CaTi5O11 in Pnma by DFT (r2SCAN) -> formation energy -3.4 eV per atom
CaLaMgTaO6 in Pc by hybrid DFT (HSE06) -> formation energy -3.2 eV per atom
K4MgMo3O12 in P-1 by DFT (r2SCAN) -> formation energy -2.4 eV per atom
Ca3Cu3Ga8 in Immm by DFT (r2SCAN) -> formation energy -0.4 eV per atom
NbSe2I2 in C2/m by r²SCAN+rVV10 -> formation energy -0.7 eV per atom
CuAuSe3 in C2/c by DFT (r2SCAN) -> formation energy 0.0 eV per atom
Mg3Ag2Ga9 in Immm by DFT (r2SCAN) -> formation energy -0.1 eV per atom
Er4Pd7Ga6 in Im-3m by DFT (r2SCAN) -> formation energy -0.9 eV per atom
TiMnSb in P4/nmm by DFT (r2SCAN) -> formation energy -0.4 eV per atom
Ra4Zr3TiO12 in P4/mmm by hybrid DFT (HSE06) -> formation energy -3.3 eV per atom
Au2Ta4O11 in Cc by DFT (r2SCAN) -> formation energy -2.4 eV per atom
Dy3SnSe2 in Immm by r²SCAN+rVV10 -> formation energy -1.7 eV per atom
MgBe2Se3 in Cmc21 by DFT (r2SCAN) -> formation energy -1.1 eV per atom
Sb2SeCl in R-3m by r²SCAN+rVV10 -> formation energy -0.4 eV per atom
BaGa2SiSe6 in P1 by r²SCANh -> formation energy -1.1 eV per atom
Fe2P3O10 in P21/m by r²SCAN+U -> formation energy -2.3 eV per atom
Lu6FeBi2 in P-62m by r²SCAN+rVV10 -> formation energy -0.5 eV per atom
BaYbCo4O7 in Cc by r²SCAN+U+rVV10 -> formation energy -2.0 eV per atom
BaMg3Zn2 in P6/mmm by DFT (r2SCAN) -> formation energy -0.1 eV per atom
KCdAs in P4/nmm by r²SCAN+rVV10 -> formation energy -0.6 eV per atom
BaLa4Ag5 in P4/mmm by DFT (r2SCAN) -> formation energy -0.2 eV per atom
Mg8Ru in C2/m by DFT (r2SCAN) -> formation energy 0.0 eV per atom
HgIn4Te3 in P-43m by HSEsol -> formation energy -0.2 eV per atom
CaGa9ZrO15(BO3) in P63/m by DFT (r2SCAN) -> formation energy -2.4 eV per atom